We ran r²SCAN+D3(BJ) on SrBi2S4 in R-3m (R-3m order with 20% unlike pairs) and found that its calculated band gap is 0.0 eV.

When TlHf$_2$C MAX phase is calculated with HSE12s, the calculated band gap is 0.0 eV.

We ran evGW@r²SCAN on orthorhombic TiZr$_2$HfO$_8$ in C222 (-3% (010) biaxial strain) and found that its calculated band gap is 6.3 eV.

We ran rVV10 on monoclinic C$_{24}$H$_{28}$N$_2$O$_4$ in C2/c (P = 1 GPa) and found that its calculated band gap is 1.5 eV.